| Formula | Symmetry | System | Method | Remark | Result |
|---|---|---|---|---|---|
| surface-hydroxylated m-HfO2(-111) (2.3 OH_t and 2.3 OH_br per nm²) | - | surface Hf atom (bonded to 6 O, and to O of the adsorbate; 1.8 Å below the adsorbate-free surface's top heavy atom) beside intact adsorbed acetic acid, adsorbed at a surface density of 0.76 × 10¹⁴ per cm² | r2SCAN ΔSCF on r2SCAN+rVV10 geometries | its lab check passed, but had no case like this; its calibration, in a metal, may not carry over; at best metastable, as a reacted form is lower; less sure for a transition metal in a compound | E_B(Hf 4f7/2) (adsorbate-free surface E_vac = 0, calibrated to one experimental line) 21.53 eV |
| transfer of one N(CH3)2 ligand from adsorbed Al(N(CH3)2)F2 to the Al-terminated γ-TiAl(110) surface to leave adsorbed AlF2 | - | - | harmonic transition-state theory on RPBE//rev-vdW-DF2 | - | log10 k_f(200 °C) in s⁻¹ 3.6; log10 k_f(300 °C) in s⁻¹ 5.4; log10 k_f(400 °C) in s⁻¹ 6.6; log10 k_b (s⁻¹ per site, unit coverages) at 300 °C 9.2; base-10 logarithm of the reactive sticking coefficient at 300 °C -0.1 |
| dissociation of adsorbed N2 into 2 N adatoms on Mo(110) with NH preadsorbed at 12.5 nm⁻² | - | surface cell area 1.12 nm² | rev-vdW-DF2 | not checked against measurements | ΔE_r (each adsorbed species calculated separately) -1.85 eV |
| formation of cyclo[C(CH2CH)CH(O)CHCHCHCH]* and H* from cyclo[C(CH2CH2)CH(O)CHCHCHCH]* on the Ru(10-11) facet | - | - | rev-vdW-DF2 | - | transition-state C–H bond length for the bond being broken 1.65 Å; magnitude of the imaginary frequency at the transition state in the rigid-slab approximation 813 1/cm; net adsorbate charge at the transition state from Bader analysis -1.27 e; ZPVE correction to the forward barrier height -0.12 eV |
| the reaction Ti(NH)I3* → Ti(HI)NI2* on N/Ti-terminated TiN(100) | - | - | optB88-vdW//rev-vdW-DF2 | the same calculation in rev-vdW-DF2 missed its lab check | activation energy from the adsorbed reactant 2.52 eV |
| amorphous SiO2 with 4.1 OH per nm² | - | acetylacetone (enol) adsorbed, 1.45 nm² cell | ωB97M-V//r2SCAN+rVV10 | not checked against measurements; one patch of a glass that a learned potential made; the slab has a lower form | molecular E_ads, negative for exothermic adsorption -1.15 eV |
| tantalum | Im-3m | unsupported 1.15-nm-thick nanosheet with (111) faces, made, 12 atomic layers thick, [10-1] transport direction, T = 300 K | PBEsol on rescaled r2SCAN geometries | not checked against measurements; functionals differ widely on its moments | conductance per unit width in the ballistic limit 9.13 G₀/nm; Sharvin conductance per unit area 0.622 ×10¹⁵ S/m²; ballistic conductance per unit area relative to bulk 0.347; conductivity normalised by its bulk value at the same constant τ 0.117 |
| non-crystalline InGaZnO4 formed by cooling at 270 kelvin per picosecond | - | In atom (bonded to 6 O; 3.93 Å from the defect) at an O vacancy (charge 0; the missing O was bonded to 2 In and 2 Zn; nearest metals Zn at 1.7 Å, In at 1.9 Å, In at 2.1 Å, Zn at 2.6 Å and Zn at 3.2 Å) | LAK on r2SCAN geometries | such values missed their lab check, which had only other elements; a learned potential made the glass | ¹¹⁵In quadrupolar coupling constant C_Q -159 MHz |
| TiCl4 adsorbed on bare C(100)-(2×1), symmetric-dimer reconstruction | - | undissociated, 0.99 molecules/nm² | rev-vdW-DF2//r2SCAN+rVV10 | the same calculation in r2SCAN+rVV10 missed its lab check; partly dissociated, with a bond stretched by over 18% | adsorbate binding energy E_b (more negative = stronger binding) -1.54 eV |
| gaseous c-C4F8O | - | name: octafluorotetrahydrofuran | binary-encounter-Bethe (BEB) theory on Hartree-Fock orbitals with an ωB97M-V threshold | not checked against measurements; its ionization threshold is unsure | ⟨σ_ion v⟩ for Maxwellian electrons at kT_e = 2 eV 1.8e-17 m³/s; ⟨σ_ion v⟩ for Maxwellian electrons at kT_e = 3 eV 3e-16 m³/s; ⟨σ_ion v⟩ for Maxwellian electrons at kT_e = 5 eV 4e-15 m³/s; ⟨σ_ion v⟩ for Maxwellian electrons at kT_e = 10 eV 4e-14 m³/s |
| gas-phase dissociative ionization e⁻ + LaMe → La + CH3⁺ + 2 e⁻ | - | - | ωB97M-V//ωB97X-D3(BJ) | not checked against measurements; an atom's spin-orbit lowering may be too small | thermodynamic threshold (T = 0 K) 12.40 eV |
| the gas-phase dissociative electron attachment e⁻ + SiH2I → SiH2 + I⁻ | - | - | r2SCAN-D4//ωB97X-D3(BJ) | not checked against measurements | thermodynamic threshold (T = 0 K) -0.36 eV |
| isolated neutral Ne–Br diatomic system | - | lowest state found, a positive value means Br is the positive end of the dipole | scalar-relativistic r2SCAN | - | dipole moment with the atoms 1 Å apart -0.92 D; dipole moment with the atoms 1.1 Å apart -1.28 D; dipole moment with the atoms 1.2 Å apart -1.84 D; dipole moment with the atoms 1.3 Å apart -2.51 D; dipole moment with the atoms 1.4 Å apart -2.97 D; dipole moment with the atoms 1.5 Å apart -2.91 D |
| rock-salt magnesium oxide | - | point defect N_O, Q = +1, S = 1, symmetry ≈ D3d | hybrid DFT (HSE06) | such values missed their lab check; not corrected for spin contamination | spin-spin contribution to the zero-field splitting D 37561 MHz; magnitude of the zero-field splitting parameter E (spin-spin contribution only) 0.00 MHz |
| reaction RuF5* + Si* → RuF4* + SiF* on Ru/Si-terminated CsCl-type RuSi(110) | - | - | optB88-vdW//rev-vdW-DF2 | the same calculation in rev-vdW-DF2 missed its lab check; the barrier may be too low, as DFT didn't follow the whole path | E_TS − E_IS, with the reactants adsorbed separately as the initial state 0.88 eV |
| Si(100)-(2×1) with one Cl on each dimer atom and adsorbed WCl5 | - | undissociated, 0.85 molecules/nm² | HSE06-D3//r2SCAN+rVV10 | not checked against measurements | adsorbate binding energy E_b (more negative = stronger binding) -0.54 eV |